First-principles data

crystal	symmetry	system	method	remark	result
SrNi<sub>2</sub>Ge (strontium nickel germanide)	P6<sub>3</sub>/mmc	-	PBEsol	not checked against measurements	ballistic conductance per unit area across the (0001) plane 0.221 ×10¹⁵ S/m²; ballistic conductance per unit area across the (10-10) plane 0.897 ×10¹⁵ S/m²; ballistic conductance per unit area across the (11-20) plane 0.880 ×10¹⁵ S/m²; ballistic conductance per unit area across the (10-11) plane 0.852 ×10¹⁵ S/m²; orientation-averaged ballistic conductance per unit area 0.716 ×10¹⁵ S/m²
periodic (111) heterostructure of alternating B1-phase SrO and BaO layers	-	1 and 1 cation planes in turn, stress-free, space group R-3m, pseudocubic axes a ≤ b ≤ c, single domain at 0 K and fixed strain	r2SCAN+rVV10 with PBEsol's Born charges and ε∞	not checked against measurements	k value normal to the layers between fields of ±1 MV/cm 27.0; ΔP<sub>⊥</sub> at an out-of-plane field of 1 MV/cm 2.30 μC/cm²; stored energy density at an out-of-plane field of 1 MV/cm 1.15 J/cm³
amorphous In-Ga mixed oxide with a molar In-to-Ga ratio of 1:1	-	O atom (bonded to 2 In and 1 Ga; 2.56 Å from the defect) at interstitial H (charge -1; as a hydroxyl; nearest metals Ga at 2.5 Å, In at 2.6 Å, In at 2.8 Å, In at 2.9 Å and In at 3.0 Å)	HSE06 on r2SCAN geometries	such values missed their lab check; a learned potential made the glass; metals trap two of the electrons, and in HSE06 such forms are almost never as stable as charge +1; includes a lasting rearrangement of the glass	C_Q(¹⁷O) 6.26 MHz
surface decomposition of SiHN(CH<sub>3</sub>)<sub>2</sub>* to SiN(CH<sub>3</sub>)<sub>2</sub>* + H* on the Si termination of tetragonal-phase WSi<sub>2</sub>(112)	-	-	rev-vdW-DF2	not checked against measurements; the surface itself rearranges	ΔE of reaction with adsorbates at infinite separation -0.02 eV
SiMe3(OMe) adsorbed on bare α-Al2O3(0001)	-	coverage 0.73 per nm², intact	ωB97M-V//r2SCAN+rVV10	not checked against measurements; at best metastable, as a reacted form is lower in r2SCAN+rVV10	electronic adsorption energy ΔE<sub>ads</sub>, exothermic negative -2.05 eV
free-standing (101) slab of tetragonal (P42/nmc) HfO<sub>2</sub> with 5 cation layers	-	indexed on a 3.6 × 3.6 × 5.2 Å cell, with 4 HF taken up on each face per 45 Å² cell	r2SCAN+rVV10	not checked against measurements; it may have no barrier to the lower form; only metastable	surface stress along the 7.13 Å cell edge (tensile positive) -1.96 N/m; surface stress ⊥ 7.13 Å cell edge (+ tensile, − compressive) -0.34 N/m; shear surface stress along the 7.13 Å cell edge (absolute value) 0.29 N/m
OH/H-terminated Ge(100)-(2×1) (one of each per dimer, all OH on the same side of the dimer row)	-	band of the Ge-O stretch of O bonded to Ge and Hf (mixed with the Hf-O stretch of O bonded to Ge and Hf; one mode per cell) at the reacting site after the step O-H* + Hf(NEtMe)4 → O-Hf(NEtMe)3* + HNEtMe, 1.3 nm² cell	rev-vdW-DF2	the product may have lower forms	harmonic wavenumber 817 cm⁻¹
Ir	Fm-3m	free-standing (111) slab, 4 nm thick,, 18 atomic layers, 300 K, current along [1-21]	PBEsol + non-self-consistent spin-orbit coupling on rescaled r2SCAN geometries	not checked against measurements; a lower magnetic state may have been missed	ballistic Landauer conductance per width 83.7 G₀/nm; area-specific ballistic conductance G<sub>bal</sub>/A 1.63 ×10¹⁵ S/m²; ballistic conductance per unit area normalised by its bulk value 0.847; conductivity ratio σ/σ<sub>bulk</sub> assuming equal, constant relaxation times 0.724
isolated slab with 6 metal-atom layers built from bulk ferroelectric Pca21 ZrO<sub>2</sub> in the (100) orientation	-	polar axis c, in-plane lattice relaxed, with areas as cut, bare	r2SCAN+rVV10	not checked against measurements; the film left that phase as it relaxed, and what it became depends on the search; the k-mesh can miss a band edge	average ionization potential of the two surfaces 8.31 eV; average electron affinity (EA) of the top and bottom surfaces 3.89 eV; theoretical band gap E<sub>g</sub> (counting any surface states) 4.42 eV
bare Mo(110)	-	C atom (bonded to H, 2 C and Hf; C-C 1.41 to 1.42 Å, C-Hf 2.53 Å; one of 5 alike) of intact adsorbed HfCp2Me2, coverage 0.89 per nm²	PBEsol ΔSCF on r2SCAN+rVV10 geometries	its lab check passed, but had no case like this; partly dissociated, with a bond stretched by over 18%; at best metastable, as a reacted form is lower	E<sub>B</sub>(C 1s) (E<sub>F</sub> = 0, calibrated to one experimental line) 284.99 eV
Si-terminated hexagonal MoSi<sub>2</sub>(10-11) with an adsorbed layer of NO	-	1.07 nm² cell	r2SCAN+rVV10//rev-vdW-DF2	not checked against measurements; may be too high, as it was run without spin	ΔE<sub>ads</sub> per adsorbate (mean, 1.9 nm^-2, negative = exothermic) -2.52 eV; ΔE<sub>ads</sub> per adsorbate (mean, 2.8 nm^-2, negative = exothermic) -2.49 eV
amorphous In-Ga-Zn oxide (In:Ga:Zn = 3:1:1)	-	Ga atom (bonded to 4 O; 3.45 Å from the defect) at an O vacancy (charge +2; the missing O was bonded to 2 In and 2 Zn; nearest metals Zn at 2.2 Å, In at 2.4 Å, In at 2.5 Å, Zn at 2.7 Å and Ga at 3.4 Å)	r2SCAN	not checked against measurements; a learned potential made the glass; without the cell's charged background, about 0.2 eV higher per unit of positive charge; with the core hole its sign may differ	initial-state ΔBE(Ga 1s) vs. the Ga mean in the defect-free film 0.27 eV; initial-state Ga 1s core-level binding energy shift relative to the same atom in the defect-free structure 0.18 eV